Calculated properties

D022 vanadium trialuminide, uniaxially strained by +3% along [110] / DFT (LDA) / avg. Fermi velocity v_F: 2.117 10⁵ m/s / E_strained − E_unstrained: 11.39 meV/atom / uniaxial stress (tension positive): 8.370 GPa
AgLi (#221), keeping the ScAg lattice / DFT-PBE (remark: doubtful) / avg. Fermi velocity v_F: 8.973 10⁵ m/s